Computed values

Ti2N2ClBr in Pmm2 / PET-MAD-S 1.6+D3(BJ) (machine-learned potential) / V/N: 17.4 A^3/atom
RuCoNi2Si8 in R-3m / r2SCAN / DOS within ~0.4 eV of EF: 0.241 states/eV per atom
chalcopyrite LiGaTe2, germanium incorporated on the gallium sublattice (Ge_Ga), 1 of 10 replaced / mBJ / total spin magnetic moment of the cell: 1 μ_B / max. atomic spin moment ms: 0.143 μ_B
GaS in R3m, sheet, 3 layers / PBE+D3(BJ) / ⟨dNN⟩: 2.341 angstrom / thickness between the outermost atoms: 19.98 angstrom / mean interlayer d-spacing: 7.673 angstrom
WMo in Cmmm, (010) surface, 8.9 Å film / PET-OMAD-S (machine-learned potential) / surface energy per unit area: 3.24 J m-2
ordered Zr0.5Hf0.5S1.5Se0.5 in P3m1, trigonal, arsenic incorporated on the selenium sublattice (As_Se), 1 of 4 replaced / PBEsol (remark: doubtful: it includes the strain energy of another functional's geometry) / substitutional energy: 2.04 eV
aluminum trichloride (AlCl3) in R-3c, neutral Al on the Cl site, 32-atom host supercell / PBE / calculated largest spacing between adjacent energy levels near the Fermi level: 1.865 eV / calculated occupied-unoccupied gap: 1.865 eV
FeCo2 in P-3m1, trigonal / SevenNet-0 (machine-learned potential) (remark: doubtful: it relaxed to a cell whose proportions differ from the given one's by over 8%) / ΔEf: 0.03 eV per atom